Relaxed structures from a DFT study of the ligand transfer F* + Al(CH3)3 → CH3* + AlF(CH3)2, which hands CH3 to a top Hf atom (originally bonded to 6 F) on HfF4(100)

They can include metastable forms and reference structures, such as a clean host or a free molecule. Learned potentials proposed many of the starting structures, and made any amorphous part.

A slab (AlC3F128H9Hf32), relaxed in r2SCAN+rVV10 with the first 54 atoms held:
173
Lattice="12.5099 0 0 -3.1301 12.1119 0 0 0 30" pbc="T T F"
F 6.862 3.337 6
F -0.847 4.198 6.009
F -0.958 9.393 6
F 3.844 10.254 6.009
F 12.185 1.041 6.611
F 3.534 3.062 6.595
F 4.365 7.097 6.611
F 8.224 9.118 6.595
F 9.27 5.714 6.898
F 1.45 11.769 6.898
F 7.005 0.626 7.086
F -0.815 6.682 7.086
F 9.272 3.13 7.294
F 1.452 9.186 7.294
Hf 7.364 2.529 7.61
Hf 10.753 4.718 7.566
Hf -0.456 8.585 7.61
Hf 2.933 10.774 7.566
F 1.586 2.205 8.095
F 6.276 8.261 8.095
F 4.196 5.037 8.199
F 8.885 11.093 8.199
F 5.468 2.561 8.308
F 10.158 8.617 8.308
F 11.482 2.902 8.389
F 3.661 8.958 8.389
Hf -0.117 1.059 8.47
Hf 3.429 3.119 8.461
Hf 4.573 7.115 8.47
Hf 8.118 9.175 8.461
F 7.421 4.031 8.985
F -0.319 5.206 9.028
F -0.399 10.087 8.985
F 4.371 11.262 9.028
F 1.973 4.347 9.243
F 6.662 10.404 9.243
F 10.512 0.708 9.254
F 3.602 1.217 9.28
F 8.157 1.512 9.276
F 6.129 6.044 9.302
F 2.691 6.764 9.254
F 8.292 7.274 9.28
F 0.337 7.568 9.277
F -1.691 12.1 9.302
F 9.638 5.04 9.384
F 1.818 11.096 9.384
F 0.243 1.979 10.409
F 4.248 3.604 10.396
Hf 7.881 5.522 10.368
Hf 1.084 5.927 10.354
F 4.932 8.034 10.409
F 8.938 9.661 10.396
Hf 0.06 11.578 10.368
Hf 5.774 11.983 10.354
F 7.159 0.317 11.43
F 0.612 4.202 11.45
F 6.285 4.601 11.41
F 2.782 5.403 11.414
F -0.667 6.351 11.405
F 5.299 10.262 11.45
F -1.531 10.654 11.413
F 7.474 11.463 11.408
F 4.668 0.396 11.5
F 2.291 0.924 11.517
F 9.424 1.51 11.531
F 8.66 3.911 11.47
F 9.35 6.437 11.515
F 6.98 6.982 11.514
F 1.626 7.567 11.512
F 0.84 9.965 11.453
F 0.013 0.389 12.348
Hf 0.917 2.276 12.338
Hf 4.386 4.43 12.315
Hf 5.606 8.327 12.333
Hf 9.077 10.484 12.309
F 2.787 3.085 12.362
F 4.692 6.451 12.353
F 7.469 9.147 12.361
F 11.421 2.561 12.719
F 3.602 8.633 12.708
F 9.848 8.624 12.736
F 5.166 2.572 12.752
F -0.273 8.128 13.043
Hf 5.95 0.711 13.122
Hf 9.429 2.871 13.135
F 10.353 4.749 13.083
Hf 10.662 6.765 13.112
Hf 1.605 8.921 13.106
F 2.499 10.808 13.056
F 7.544 2.064 13.154
F 0.899 3.623 13.93
F 5.708 4.771 13.916
F -0.199 5.806 13.95
F 5.577 9.675 13.925
F -2.116 10.811 13.923
F 4.003 0.5 13.972
F 9.716 0.977 14.031
F 1.624 1.225 14.029
F 8.098 4.207 14.007
F 3.174 4.913 13.969
F 8.74 6.587 14.024
F 1.912 7.074 14.048
F 6.327 7.28 14.023
F 0.259 10.203 14.039
F 7.863 10.987 13.954
F 4.442 11.821 13.96
F -1.698 7.535 15.028
F 2.39 9.305 15.039
F 6.02 1.4 15.088
F 10.175 3.185 15.056
Hf 1.45 5.267 15.107
Hf 7.168 5.693 15.101
Hf 6.115 11.324 15.065
Hf -0.669 11.74 15.09
F 7.055 9.716 15.97
F 0.681 0.012 16.109
F 2.293 3.622 16.057
F -0.183 4.438 16.146
F 5.336 6.035 16.098
F 8.27 0.749 16.164
F 6.733 3.899 16.165
F 8.913 5.202 16.204
F 0.523 6.861 16.195
F -1.086 9.991 16.226
F 4.551 10.44 16.178
F 1.116 11.235 16.163
F 10.582 0.005 16.438
F 2.869 1.139 16.435
F 2.809 6.001 16.429
F 7.49 7.195 16.448
Hf 2.659 10.1 16.925
Hf 6.846 1.995 17
Hf 10.457 4.098 16.992
Hf -0.955 8.062 16.976
F 9.538 8.419 17.041
F 3.552 8.288 17.064
F 11.502 2.268 17.158
F 4.858 2.509 17.212
F 8.76 2.89 17.25
F 10.895 6.121 17.341
F 0.962 9.006 17.35
F 3.047 12.085 17.398
Hf 12.014 0.42 17.835
Hf 7.619 8.85 17.83
Hf 2.792 2.649 17.909
Hf 4.384 6.402 17.857
F 5.76 7.955 18.082
F 9.018 10.549 18.085
F 3.568 4.559 18.296
F 1.312 1.053 18.387
F 6.576 10.352 18.449
F 1.208 3.568 18.464
H 7.052 5.635 18.561
F -1.022 8.253 18.843
F 6.911 2.011 18.87
F 10.497 4.039 18.86
C 6.046 5.439 18.945
F 2.888 9.9 18.937
H 5.944 4.364 19.11
F 3.38 7.237 19.434
F 8.191 8.048 19.434
F 11.154 0.698 19.472
F 3.542 2.006 19.513
H 6.04 5.904 19.943
Al 3.111 8.784 20.409
H 5.489 9.733 20.48
H 0.583 8.333 20.56
C 1.381 8.63 21.243
C 4.824 9.226 21.182
H 5.351 8.336 21.542
H 1.078 9.58 21.694
H 4.707 9.888 22.044
H 1.402 7.895 22.053
